Computed values

crystal & space group & case & theory & remark & result & experiment \\
\hline
B11 TiAg & P4/nmm, No. 129 & +2.4% uniaxial deformation along [110] & BEEF-vdW & - & density of states within about 0.2 eV of the Fermi level 0.527 states/eV per atom; mean Fermi velocity 3.475 10⁵ m/s; energy relative to the unstrained cell 1.420 meV/atom; uniaxial stress, positive in tension 1.392 GPa & - \\
HfNbSi2C4 & P3m1, No. 156 & (0001) plane strained biaxially by -2.25% & HSE & - & density of states within about 0.2 eV of the Fermi level 0.356 states/eV per atom; energy relative to the unstrained cell 15.18 meV/atom; mean in-plane stress, positive in tension -8.981 GPa & - \\
rhombohedral LaFeO3 & R-3c, No. 167 & -2% uniaxial deformation along [0001] & r²SCAN-L & - & density of states within about 0.2 eV of the Fermi level 0.473 states/eV per atom; spin polarisation near the Fermi level -48.92 %; largest spin moment on one atom 3.405 μB & unstrained LaFeO3 (Pnma): ordered moment 4.6 μB (for Fe) \\
cubic antiperovskite Ca3AuN & - & +2.4% uniaxial deformation along [001] & r²SCAN & - & density of states within about 0.2 eV of the Fermi level 0.506 states/eV per atom; energy relative to the unstrained cell 4.038 meV/atom; uniaxial stress, positive in tension 2.308 GPa & - \\
TiMo2VSi4 & Pmm2, No. 25 & - & GGA-PBEsol & - & density of states within about 0.2 eV of the Fermi level 0.556 states/eV per atom; shear modulus (Hill average) 66.12 GPa; Young's modulus (Hill average) 177.5 GPa; Poisson's ratio (Hill average) 0.342; longitudinal speed of sound in a polycrystal 6.777 km/s; transverse speed of sound in a polycrystal 3.318 km/s & - \\
Hf2TiMoN4 & P2/m & - & GGA-PBEsol & - & density of states within about 0.2 eV of the Fermi level 0.322 states/eV per atom; shear modulus (Hill average) 174.4 GPa; Young's modulus (Hill average) 437.4 GPa; Poisson's ratio (Hill average) 0.254; longitudinal speed of sound in a polycrystal 6.937 km/s; transverse speed of sound in a polycrystal 3.982 km/s & - \\
ZrAuZn4 & P6/mmm, No. 191 & (11-20) plane strained biaxially by +1.6% & r²SCAN & - & density of states within about 0.2 eV of the Fermi level 0.393 states/eV per atom; energy relative to the unstrained cell 5.394 meV/atom; mean in-plane stress, positive in tension 3.172 GPa & - \\
BaLa2Se3 & P-3m1 & +2.4% shear strain between [11-20] and [0001] & TASK & - & density of states within about 0.2 eV of the Fermi level 0.406 states/eV per atom & - \\
Mg2YAs2 & P-3m1 & - & HSE & - & density of states within about 0.2 eV of the Fermi level 0.265 states/eV per atom & - \\
InRh2NiC & P4/mmm, No. 123 & keeping the MgRh2NiC lattice & SCAN+rVV10 & - & density of states within about 0.2 eV of the Fermi level 0.617 states/eV per atom; largest spin moment on one atom 0.000 μB & - \\
BaIn2Ga2 & I4/mmm & +1.2% biaxial strain in the (110) plane & r²SCAN & - & density of states within about 0.2 eV of the Fermi level 0.228 states/eV per atom; energy relative to the unstrained cell 2.270 meV/atom; mean in-plane stress, positive in tension 1.098 GPa & - \\
BaCuAl2 & R-3m, No. 166 & - & AM05 & - & density of states within about 0.2 eV of the Fermi level 0.784 states/eV per atom; mean Fermi velocity 4.147 10⁵ m/s & - \\
LaYSiSe & R3m & on the lattice of LaYGeSe & OFR2 & - & density of states within about 0.2 eV of the Fermi level 0.263 states/eV per atom; mean Fermi velocity 3.592 10⁵ m/s & - \\
PtGe2 & Fm-3m, No. 225 & - & GGA-PBEsol & - & density of states within about 0.2 eV of the Fermi level 0.433 states/eV per atom; mean Fermi velocity 7.214 10⁵ m/s; shear modulus (Hill average) 16.21 GPa; Young's modulus (Hill average) 46.81 GPa; elastic constant C11 163.8 GPa; elastic constant C12 127.3 GPa & - \\
YWO4 & Cmmm, No. 65 & - & AM05+U+SOC & doubtful: a missing or small moment may come from starting with too little spin, or none & density of states within about 0.2 eV of the Fermi level 0.439 states/eV per atom & - \\
HfNbF6 & Fm-3m, No. 225 & - & DFT-LDA & doubtful: a missing or small moment may come from starting with too little spin, or none & density of states within about 0.2 eV of the Fermi level 1.123 states/eV per atom & - \\
MgLu3O & Pm-3m, No. 221 & +3% equibiaxial strain in (111), other strain components zero & r²SCAN & - & density of states within about 0.2 eV of the Fermi level 0.544 states/eV per atom; energy relative to the unstrained cell 22.11 meV/atom; mean in-plane stress, positive in tension 5.334 GPa & - \\
Pt7In & Fm-3m, No. 225 & - & vdW-DF-C09 & doubtful & density of states within about 0.2 eV of the Fermi level 1.112 states/eV per atom & - \\
PdAl2 & Fm-3m, No. 225 & +6.75% [110]/[001] shear strain & DFT-LDA & - & density of states within about 0.2 eV of the Fermi level 0.380 states/eV per atom; mean Fermi velocity 10.36 10⁵ m/s; energy relative to the unstrained cell 9.302 meV/atom; shear stress 2.762 GPa & - \\
HfTi2B6 & P6/mmm, No. 191 & - & GGA-PBEsol & - & density of states within about 0.2 eV of the Fermi level 0.134 states/eV per atom & - \\
NiAu4In & P4/mmm, No. 123 & - & OFR2 & doubtful & density of states within about 0.2 eV of the Fermi level 0.469 states/eV per atom & - \\
HfGaAl & P-6m2, No. 187 & - & GGA-PBEsol & - & density of states within about 0.2 eV of the Fermi level 0.425 states/eV per atom; mean Fermi velocity 6.191 10⁵ m/s; Drude plasma energy (mean over directions) 5.209 eV; Drude plasma energy (in the basal plane) 4.316 eV; Drude plasma energy (along c) 6.643 eV; resistivity times mean free path, ρλ (mean over directions) 12.18 10⁻¹⁶ Ω m² & - \\
TiNbVW & F-43m, No. 216 & - & GGA-PBEsol & - & density of states within about 0.2 eV of the Fermi level 1.631 states/eV per atom; mean Fermi velocity 3.917 10⁵ m/s & - \\
NbRuSi & P-6m2, No. 187 & - & GW (G0W0 from PBEsol) & - & density of states within about 0.2 eV of the Fermi level 0.497 states/eV per atom; mean Fermi velocity 5.608 10⁵ m/s & - \\